We ran LAK ΔSCF on r2SCAN geometries on a Ga atom (neighbours O at 1.83, 1.83 and 1.84 Å; H at 1.64 Å; nearest metal Zn at 2.93 Å; 1.64 Å from the defect) at an O vacancy holding one H (charge +1; as H on metal; the missing O was bonded to 1 Ga and 3 Zn; nearest metals Ga at 1.8 Å, Zn at 2.1 Å, Zn at 2.3 Å, Zn at 2.8 Å and Zn at 2.9 Å) in a-InGaZnO4 (cooling rate 270 K/ps) (remark: not checked against measurements; a learned potential made the glass; without the cell's charged background, about 0.2 eV higher per unit of positive charge) and found that its Ga 2p BE shift vs. mean Ga BE of the defect-free film is -0.17 eV.